Compound; Case; Method; Remark; Energy of the parent bulk crystal relative to the bulk monoclinic (P21/c) phase [meV per cation]
vacuum-separated ZrO₂ (011) slab containing 8 cation planes and constructed from the non-centrosymmetric orthorhombic structure (space group Pca2_1); polar axis ∥ c, 1 (O → 2 Cl)/38 Å² on each face, +/− faces defined by as-cut P; r2SCAN on r2SCAN+rVV10 geometries; not checked against measurements; 50.0
vacuum-separated Hf₀.₅Zr₀.₅O₂ (001) slab containing 6 cation planes and constructed from the non-centrosymmetric orthorhombic structure (space group Pca2_1); polar axis c, Hf and Zr in alternate planes, with 2 × (OH⁻ added on the positive face and H⁺ added on the negative face) per 26 Å² cell, faces named by its polarization as cut; HSE06 on r2SCAN+rVV10 geometries; not checked against measurements; 67.1